With r2SCAN meta-GGA, we obtain for CaZnF4 in P4/mmm, #123 a CaF2–ZnF2 mixing energy (Fm-3m endmembers as reference) of 41.31 meV per atom.